First-principles data

chalcopyrite AgGaTe2 | r²SCAN | lattice thermal conductivity along a at 300 K by the Boltzmann equation in r2SCAN 1.74 W/(m K) | lattice thermal conductivity along b at 300 K by the Boltzmann equation in r2SCAN 1.74 W/(m K) | lattice thermal conductivity along c at 300 K by the Boltzmann equation in r2SCAN 1.75 W/(m K) | free path beyond which half of the heat is carried at 300 K by the Boltzmann equation in r2SCAN 72.9 nm | mean lattice thermal conductivity with one isotope of each element at 300 K by the Boltzmann equation in r2SCAN 1.75 W/(m K) | share of the heat-carrying phonons' scattering that is by four-phonon collisions at 300 K by the Boltzmann equation in r2SCAN 23.1 % [lab value: thermal conductivity = 1 W/(m K) (chalcopyrite, 300 K)]
F2Ga2GeO4 [Pnma] | r²SCAN | lattice thermal conductivity along a at 300 K by the Boltzmann equation in r2SCAN 12.68 W/(m K) | lattice thermal conductivity along b at 300 K by the Boltzmann equation in r2SCAN 12.04 W/(m K) | lattice thermal conductivity along c at 300 K by the Boltzmann equation in r2SCAN 12.19 W/(m K) | free path beyond which half of the heat is carried at 300 K by the Boltzmann equation in r2SCAN 106.5 nm | mean lattice thermal conductivity with one isotope of each element at 300 K by the Boltzmann equation in r2SCAN 12.42 W/(m K) | share of the heat-carrying phonons' scattering that is by four-phonon collisions at 300 K by the Boltzmann equation in r2SCAN 3.4 %